Simulation summary

According to r2SCAN meta-GGA, monoclinic LaTaO4 has an E_f of -3.52 eV/atom.

At the PBE (five facets) level, ZrRu (B2) (Ru richness: 0) shows an averaged surface stress of 1.39 N/m.